We ran DFT-r2SCAN on CrPd9Sn2 (space group P4/mmm, tetragonal) and found that its mean Bader basin volume V_Bader of Cr is 11.0 Å³, its mean Bader basin volume V_Bader of Pd is 16.2 Å³ and its mean Bader basin volume V_Bader of Sn is 15.4 Å³.
We ran r2SCAN+rVV10 on BiSn2Te4 (space group Fdd2) and found that its atomic volume is 34.4 Å³/atom.
When HoRhZn (space group Pnma, orthorhombic) is calculated with DFT-r2SCAN, the width of the hyperbolic region is 0.00 eV and the average interband contribution to Im(ε) in the 800–2500 nm range is 37.
When Ca2PdAg (space group P21/m) is calculated with DFT-r2SCAN, the ħω_p (intraband, unscreened) is 4.52 eV, the lowest unscreened intraband plasma energy over electric-field directions is 3.99 eV, the first (lowest) plasmon energy is 8.76 eV, the plasmonic FOM (−Re ε/Im ε) at 633 nm is 0.82, the fraction of incident sunlight absorbed by an opaque specimen is 39 % and the T_lum (film thickness 10 nm) is 41 %.
When AgPd2Se4 (space group Fd-3m, cubic) is calculated with DFT-r2SCAN, the closest Pd–Se contact distance is 2.54 Å and the closest Ag–Se contact distance is 2.60 Å.
When BaAg2Sn (space group R-3m) is calculated with DFT-r2SCAN, the reflectivity (450 nm) is 43 %, the reflectivity (550 nm) is 52 %, the reflectivity (633 nm) is 62 % and the reflectivity (650 nm) is 62 %.
When NaNiPu2S4 (space group Cmcm) is calculated with DFT-r2SCAN, the partial DOS of Ni 3d states at EF per eV and Ni atom is 1.21, the partial DOS of Pu 6d states at EF per eV and Pu atom is 0.11, the partial DOS of Pu 5f states at EF per eV and Pu atom is 0.69 and the partial DOS of S 3p states at EF per eV and S atom is 0.071.
We ran r2SCAN shifted to the HSE06 gap on Al4Si2O8(OH)F3 (space group Pc, monoclinic) and found that its long-wavelength refractive index is 1.60, its ion-clamped dielectric constant is 2.55, its real part of the complex refractive index at 589 nm is 1.61, its optical birefringence (λ → ∞) is 0.015, its birefringence at 589 nm is 0.015 and its Abbe number Vd is 100.